Task: estimate the HSE06-D3(BJ)//r2SCAN+rVV10 with a CCSD(T) cluster correction result for the etch step (*O)SiF3 + CH2F2(g) → *OCH2F + SiF4(g) (CH2F2 breaking the last Si-O back bond; once the site has reacted with 2 HF) on OH-terminated amorphous SiO$_{2}$ (4.1 OH nm⁻²) (at the Si that starts bonded to F at 1.56, F at 1.57, F at 1.57 and O at 1.60 Å, whose 1.60 Å bond breaks, 1.45 nm² cell) (remark: not checked against measurements; one patch of a glass that a learned potential made; one site of one small amorphous model; the surface is metastable, as it has a lower form).
Answer: adsorption energy E$_{ads}$ before reaction (negative = exothermic) -0.29 eV, relative energy of the separated products (separated reactants = 0) 0.11 eV and energy of the adsorbed products relative to the separated reactants -0.22 eV

Q: What does HSE06 on r2SCAN geometries give for an O atom (bonded to 2 In and 1 Ga; 3.61 Å from the defect) at an O vacancy (charge +2; the missing O was bonded to 2 In and 2 Ga; nearest metals Ga at 2.0 Å, In at 2.4 Å, In at 3.0 Å, Ga at 3.1 Å and In at 3.3 Å) in amorphous InGaO_x (In/Ga = 1/5) (remark: such values missed their lab check; a learned potential made the glass; includes a lasting rearrangement of the glass)?
A: The ¹⁷O quadrupolar coupling constant C_Q is 6.26 MHz.

Q: What does PBEsol + Boltzmann transport with a constant relaxation time give for orthorhombic Li$_{7}$Sn$_{2}$ in Cmmm (r2SCAN structure, axes c < a < b) (remark: the same calculation in r2SCAN missed its lab check on Hall coefficients for a constant mean free path; a component's sign depends on the scattering that is assumed; so anisotropic that a polycrystal's value can lie far from the mean)?
A: The weak-field ordinary Hall coefficient at 295 K with the magnetic field along the a axis is -1.72 ×10⁻¹⁰ m³/C, the ordinary low-field Hall coefficient R$_{H}$ for B ∥ b at 295 K (negative for electrons) is -0.648 ×10⁻¹⁰ m³/C, the normal Hall coefficient at 295 K in a weak magnetic field parallel to c (negative for n-type conduction) is -14.1 ×10⁻¹⁰ m³/C and the direction-averaged ordinary low-field Hall coefficient R$_{H}$ at 295 K (negative for electrons) is -5.47 ×10⁻¹⁰ m³/C.

Task: estimate the DFT-r2SCAN result for a Zr atom (bonded to 6 O at 2.05 to 2.31 Å; 2.2 Å from the defect's centre; 2.8 Å into the orthorhombic Hf0.5Zr0.5O2 from the electrode's outer plane that the polarization points away from) at an O vacancy (1.3 Å outside the electrode's outer plane that the polarization points away from) in a stack of orthorhombic Hf$_{0.5}$Zr$_{0.5}$O$_{2}$ sandwiched between two TiN(111) electrodes with 5.6 extra O/nm² (remark: one small model of the interface; the oxide has a head-to-head domain wall).
Answer: Zr Bader charge (ground state) 2.23 e

Task: estimate the r2SCAN with spin–orbit coupling result for tetragonal HfCuGe$_{2}$ in P4/nmm (r2SCAN structure).
Answer: v$_{F}$ (Fermi-surface average) 6.59 ×10⁵ m/s

Q: What does DD-r2SCAN give for the Al$_{\mathrm{Si}}$–Ga$_{\mathrm{Si}}$ pair in elemental silicon (Si) (in its lowest form at each charge)?
A: The lowest eigenvalue of the elastic dipole tensor in charge state 0 (positive for lattice expansion) is -2.3 eV, the middle principal value of the elastic dipole tensor P$_{ij}$ at q = 0 (positive = expands the crystal) is 10.3 eV and the maximum eigenvalue of the elastic dipole tensor P$_{ij}$ for q = 0 (positive = expansive) is 10.3 eV.

Q: What does optB88-vdW//r2SCAN+rVV10 give for the reaction Mo(NtBu)2(NMe2)2 → Mo(NtBu)2(NMe2)* + NMe2* (Mo(NtBu)2(NMe2)2 = bis(tert-butylimido)bis(dimethylamido)molybdenum) at a full inhibitor layer of aniline (bound by aniline → C6H6N* + ½ H2; 2.0 per nm²), less one molecule per cell, on bare W(110) (1.48 nm² cell) (remark: not checked against measurements)?
A: The transition-state energy relative to the separated reactants is -1.82 eV, the activation energy E$_{a}$ referenced to the adsorbed state is 0.44 eV, the ΔE$_{TS}$, inhibited minus uninhibited surface, each at its best site is 2.97 eV and the final-state energy with products adsorbed, relative to reactants at infinite separation is -2.84 eV.

Q: What does harmonic transition-state theory on rev-vdW-DF2 give for the surface reaction H$_{2}$(ads) → 2 H(ads) on Ru(10-15) with 2.4 preadsorbed EtCp ligands per nm² (1.69 nm² cell) (remark: this method missed its lab check on clean surfaces' barriers; it may split as it lands)?
A: The base-10 logarithm of the forward reaction rate constant in s⁻¹ at 200 °C is 13.0, the base-10 logarithm of the forward reaction rate constant in s⁻¹ at 300 °C is 13.1 and the base-10 logarithm of the forward reaction rate constant in s⁻¹ at 400 °C is 13.1.

Task: estimate the DFT-PBEsol result for the fcc Cu(111) / L12 Al3Li(111) junction (listed from the bottom up, matched at 19:4 surface cells, strained by up to 1.3%, each crystal's close-packed rows turned from the last one's by 23°) (remark: the same calculation in r2SCAN missed its lab check; an idealized interface; a layer is distorted or partly rebuilt).
Answer: W$_{ad}$ of the Cu/Al$_{3}$Li interface with Cu below 2.52 J m⁻²

Task: estimate the r2SCAN with half a core hole result for a random O atom in non-crystalline InGaZnO$_{4}$ (defect-free) (remark: such values missed their lab check; a learned potential made the glass).
Answer: photon energy at which the O K-edge cross-section first reaches 0.25 Mb, averaged over the 3 sites bonded to 2 In and 2 Zn (1 eV broadening, calibrated to the measured ZnO peak) 531.57 eV, photon energy at which the O K-edge cross-section first reaches 0.25 Mb, averaged over the 3 sites bonded to 3 In and 1 Ga (1 eV broadening, calibrated to the measured ZnO peak) 532.02 eV, photon energy at which the O K-edge cross-section first reaches 0.25 Mb, averaged over the 5 sites bonded to 3 In and 1 Zn (1 eV broadening, calibrated to the measured ZnO peak) 531.63 eV, photon energy at which the O K-edge cross-section first reaches 0.25 Mb, averaged over the 5 sites bonded to 1 In and 2 Ga (1 eV broadening, calibrated to the measured ZnO peak) 532.36 eV, ⟨E$_{onset}$⟩ of the O K edge (mean of 3 sites coordinated to 1 In + 2 Ga + 1 Zn, σ$_{abs}$ = 0.25 Mb, broadening 1 eV, aligned to exp. ZnO peak) 532.72 eV and ⟨E$_{onset}$⟩ of the O K edge (mean of 11 sites coordinated to 1 In + 1 Ga + 1 Zn, σ$_{abs}$ = 0.25 Mb, broadening 1 eV, aligned to exp. ZnO peak) 531.76 eV

Task: estimate the ωB97M-V with measured sublimation enthalpies result for the reaction IrCp(CO)2(g) + 5 (CH3)2NNH2(g) → Ir(s) + 5 CH3NCH2(g) + 5 HCN(g) + 2 CO(g) + 15/2 H2(g) (remark: this method missed its lab check).
Answer: heat of reaction at 298 K (ΔH) 7.05 eV

Task: estimate the binary-encounter-Bethe (BEB) theory on Hartree-Fock orbitals with an ωB97M-V threshold result for gaseous IrO2H2 (name: dihydridodioxoiridium) (remark: not checked against measurements; its ionization threshold is unsure; Hartree-Fock's electronic state may differ from DFT's).
Answer: total electron-impact ionization cross section at 10 eV 0.0126 Å², total electron-impact ionization cross section at 12 eV 0.141 Å², total electron-impact ionization cross section at 15 eV 0.508 Å², total electron-impact ionization cross section at 20 eV 1.84 Å², total electron-impact ionization cross section at 30 eV 4.36 Å² and total electron-impact ionization cross section at 50 eV 6.69 Å²

Task: estimate the RPBE ΔSCF on r2SCAN+rVV10 geometries result for a surface Si atom (bonded to 3 Co, and to N of the adsorbate; 0.1 Å above the adsorbate-free surface's top heavy atom) beside intact adsorbed SiH3(NEt2) on adsorbate-free (111) surface of CoSi$_{2}$ with Si/Co/Si as its top three atomic layers (coverage 0.91 per nm²) (remark: its lab check passed, but had no case like this; at best metastable, as a reacted form is lower).
Answer: Fermi-referenced Si 2p3/2 XPS binding energy calibrated to a single measured peak 99.43 eV and XPS chemical shift of Si 2p3/2 from the substrate component -0.06 eV

Task: estimate the RPBE//rev-vdW-DF2 result for the reaction CH3CCHC(CH3)O* → CH3C(CH)O* + CH3C* on Al/Co-terminated CoAl(110).
Answer: barrier height from the adsorbed reactant to the transition state 0.36 eV

Task: estimate the r2SCAN+rVV10 result for a free-standing (100) slab of tetragonal (P42/nmc) ZrO$_{2}$ with 8 cation layers (indexed on a 3.6 × 3.6 × 5.2 Å cell, at -3% biaxial strain, bare) (remark: not checked against measurements; the film left that phase as it relaxed, and what it became depends on the search).
Answer: surface excess stress per side of the slab, parallel to the 5.05 Å cell axis (negative if compressive) 3.86 N/m, surface excess stress per side of the slab, at right angles to the 5.05 Å cell axis (negative if compressive) 14.48 N/m and absolute excess shear stress per surface along the 5.05 Å lattice vector 0.02 N/m

Task: estimate the ωB97M-V//r2SCAN+rVV10 result for the reaction Zn(CH3CN)2* + 2 F* → Zn vacancy + ZnF2(CH3CN)2(g) at a top Zn atom (originally bonded to 4 F and 1 O) on fluorinated wurtzite ZnO(10-10) with 11.9 F/nm² (1.34 nm² cell) (remark: not checked against measurements; the surface is metastable, as it has a lower form).
Answer: energy to desorb the etch product 3.45 eV

Task: estimate the DFT-PBEsol result for wz-AlN with a cation-site In concentration of 8.33% ((0001) film at +1% biaxial strain, one quasi-random Al44In4N48 cell, single domain) (remark: not checked against measurements).
Answer: piezoelectric stress constant e33 1.68 C/m², piezoelectric stress constant e31 -0.57 C/m², piezoelectric stress constant e15 -0.29 C/m² and effective piezoelectric stress coefficient e$_{31}$,f of a clamped film -1.12 C/m²

Q: What does transition-state theory on r2SCAN+rVV10 give for tetrakis(dimethylamido)molybdenum adsorbed on a full inhibitor layer of acetic acid (bound by AcOH + NH2* → C2H3O2* + NH3; 4.3 per nm²) on NH$_{2}$/NH-terminated amorphous Si$_{3}$N$_{4}$ (4.3 NH$_{2}$/nm², 4.3 NH/nm²) (1.16 nm² cell, gas at 10 Pa) (remark: not checked against measurements; one patch of a glass that a learned potential made; the slab has a lower form; with estimated vibrations)?
A: The log10 θ$_{mol}$,eq (fractional, non-reactive) at 250 °C is -8.9.

Task: estimate the r2SCAN+rVV10//rev-vdW-DF2 result for the reaction BHCl* → BCl* + H* on Cu(111) (remark: not checked against measurements).
Answer: reaction energy E$_{rxn}$, non-interacting separate adsorbates -0.09 eV

Task: estimate the harmonic transition-state theory on r2SCAN+rVV10//rev-vdW-DF2 result for the H-transfer step from adsorbed CH$_{3}$N(CH)CH$_{3}$ to the Co(0001) surface, CH$_{3}$N(CH)CH$_{3}$* → CH$_{3}$N(C)CH$_{3}$* + H* (remark: the same calculation in rev-vdW-DF2 missed its lab check on barriers).
Answer: log10 of the site-normalized backward rate constant in s⁻¹ at unit coverages, 300 °C 6.5

Q: What does DD-RSH-CAM give for C$_{\mathrm{Te}}$ in zinc telluride (ZnTe) (remark: a further charge may be stable)?
A: The upper limit of the stable charge-state range is 0.00 e and the lowest stable charge state is -2 e.

Q: What does r2SCAN + harmonic transition-state theory give for an N dangling bond (backed by two Si and one Al) near the interface of Si3N4 on the polar faces of Al0.25Ga0.75N (1.2 Å into the amorphous Si3N4 from interface 1, the metal face, (0001), of Al0.25Ga0.75N against Si3N4, total charge +1, reaction: N-H + H on an anion → bare N + H2) (remark: one path at one site in one model; an end point may not be fully relaxed; more than one step, with one saddle converged; a lower spin state wasn't relaxed; no saddle lies above both ends; only H's modes are counted, with one too many at the saddle; no tunnelling; not checked against measurements)?
A: The forward H/D kinetic isotope effect at 125 °C is 4.6 and the forward H/D kinetic isotope effect at 400 °C is 2.0.

Q: What does LAK on r2SCAN geometries give for InP (F-43m) with Ge on 6.25% of the P sites (1.2×10²¹ cm⁻³) (periodic array of neutral dopants, at the undoped r2SCAN+rVV10 lattice, no spin-orbit coupling) (remark: not checked against measurements)?
A: The number of free holes contributed by each dopant atom is 1.

Task: estimate the LAK on r2SCAN geometries result for an In atom (bonded to 6 O at 2.11 to 2.49 Å) in amorphous InGaO_x (In/Ga = 2/1) (defect-free, quenched sample 1) (remark: such values missed their lab check, which had only other elements; a learned potential made the glass; the sign means little, as η is near 1).
Answer: ¹¹⁵In NMR quadrupolar coupling parameter C_Q -190 MHz

Task: estimate the transition-state theory on optB88-vdW//r2SCAN+rVV10 result for MoO2Cl2 adsorbed on a full inhibitor layer of hexamethyldisilazane (bound by SiMe3(NHSiMe3) → Si2C6H18N* + ½ H2; 1.7 per nm²), less one molecule per cell, on clean TiN(100) (1.78 nm² cell) (remark: not checked against measurements; its electronic state is in doubt; with estimated vibrations).
Answer: Arrhenius E$_{a}$ for molecular desorption at 400 °C 4.51 eV, lg(k$_{des}$/s⁻¹), molecular desorption, T = 250 °C -24.3, lg(k$_{des}$/s⁻¹), molecular desorption, T = 400 °C -14.6 and lg(k$_{des}$/s⁻¹), molecular desorption, T = 550 °C -8.5

Q: What does DFT-r2SCAN give for polar orthorhombic (Pca21) ZrO2 with Ti on 6.25% of the cation sites (stress-free, one quasi-random Zr30Ti2O64 cell, uniform polarization reversal with the polar and spacer layers swapping roles) (remark: the same calculation in r2SCAN+rVV10 missed its lab check; another path to the same state is lower; real films switch at far lower fields)?
A: The forward-switching intrinsic E$_{c}$, from the steepest gradient of the energy–polarization path is 10.2 MV/cm and the backward intrinsic coercive field (maximum-slope estimate from the switching path) is 10.2 MV/cm.

Q: What does RPBE + defect scattering theory give for V$_{\mathrm{Pd}}$ in hexagonal dipalladium silicide (Pd$_{2}$Si) in P-62m (the 3g Pd site) (remark: not checked against measurements; the crystal distorts easily, so it may depend on the cell)?
A: The direction-averaged residual resistivity per atomic percent in the dilute limit is 11.2 μΩ cm per at.%.

Q: What does rev-vdW-DF2 give for the reaction tmeda* + O* → CH3N(CH3)CH2CHN(CH3)CH3* + OH* on Ni(111) (tmeda: tetramethylethylenediamine) (remark: this method missed its lab check)?
A: The activation barrier with respect to the separately adsorbed reactants is 1.39 eV.

Task: estimate the DFT-r2SCAN result for an O atom (bonded to 3 In; 3.35 Å from the defect) at interstitial H (charge -1; as H on metal; nearest metals In at 1.7 Å, In at 2.2 Å, Zn at 2.3 Å, Zn at 3.4 Å and In at 3.5 Å) in a-In–Ga–Zn–O with cation ratio In:Ga:Zn = 10:1:1 (remark: such values missed their lab check; a learned potential made the glass; usually not the lowest form at this charge; includes a lasting rearrangement of the glass).
Answer: ¹⁷O quadrupolar coupling constant C_Q 6.11 MHz and η$_{Q}$ 0.30

Task: estimate the ωB97X-D3(BJ) result for gaseous SiHClBrI⁺ (doublet, cation of: bromochloroiodosilane).
Answer: Si Hirshfeld charge 0.39 e, H Hirshfeld charge 0.00 e, Cl Hirshfeld charge 0.03 e, Br Hirshfeld charge 0.16 e, I Hirshfeld charge 0.42 e and Hirshfeld spin density on Si 0.01

Task: estimate the r2SCAN on r2SCAN+rVV10 geometries result for 2H-MoSe$_{2}$:N (P63/mmc, [N] = 5.0×10²⁰ cm⁻³, 1.56% of Se sites) (bulk layered crystal, periodic array of neutral dopants, at the undoped r2SCAN+rVV10 lattice, no spin-orbit coupling) (remark: not checked against measurements; its carriers are neither clearly free nor bound).
Answer: shift due to doping of the lowest-lying minority-spin state of the split conduction band minimum (CBM) 0.037 eV, spectral weight of the lowest minority-spin CBM-derived level 76 %, doping-induced shift of the second-lowest level of the split conduction band edge (minority spin) 0.156 eV and spectral weight of the second-lowest CBM-derived level (minority spin) 14 %

Q: What does B2GP-PLYP-D3(BJ)//ωB97X-D3(BJ) give for the gas-phase ion-pair formation e⁻ + MoMeF4 → MoMeF3⁺ + F⁻ + e⁻ (remark: not checked against measurements)?
A: The thermochemical onset at 0 K is 9.49 eV.